DFT results

According to r2SCAN meta-GGA, the (0 0 1) facet of Zr₃Ba₄O₁₀ in I4/mmm (terminated by O over Ba, from the bulk band edges) has an ionization potential of 4.08 eV. According to r2SCAN meta-GGA, the (2 1 1) facet of Cu₂CaO₄ in I4₁/a (terminated by Cu over O and, on the other side, terminated by O over CaO) has a mean surface energy of 1.42 J/m² and a mean tensile surface stress averaged over directions of 1.0 N/m. According to HSE06 hybrid DFT, Mg_{Al} in Al₁₄Mg₃O₂₄ in Cm (at (0.0, 0.25, 0.38) on the 4b Wyckoff position) (remark: further charges may be stable) has a transition level above valence band (0/-1) of 0.81 eV and a transition level below conduction band (0/-1) of 5.62 eV. At the HSE06 hybrid DFT level, Si on As's site next to a vacancy of Ga in zinc-blende GaAs in F-43m (remark: Si_As–v_Ga can rearrange into a lower defect) shows a transition level above valence band (-2/-3) of 1.13 eV and a transition level below conduction band (-2/-3) of 0.22 eV. According to r²SCAN with HSE06 band edges, Cuᵢ in wittichenite (Cu₃BiS₃) has a unpaired electrons (charge +1) of 0.00, a unpaired electrons (charge 0) of 1 and a unpaired electrons (charge -1) of 0.00. According to r²SCAN with HSE06 band edges, Al_{Mg} in BiMg₂O₆P in Pnma (Wyckoff 4c, x = 0.4, y = 0.25, z = 0.19) (remark: further charges may be stable) has an emission width at 300 K (hole capture at charge 0) of 0.70 eV. According to HSE06 hybrid DFT, the (1 0 0) facet of Sn₂AgYSe₄ in P2/m (terminated by a half layer of AgSn over 2 Se, from the bulk band edges) has an electron affinity of 3.12 eV. At the r2SCAN meta-GGA level, La_{Zr}-Sr_{Zr} in baddeleyite (ZrO₂) (remark: the host may rearrange around La_Zr–Sr_Zr(0); the host may rearrange around Sr_Zr(0)) shows a binding energy (positive if they attract) (La_Zr(0) + Sr_Zr(0) → La_Zr–Sr_Zr(0)) of 0.83 eV.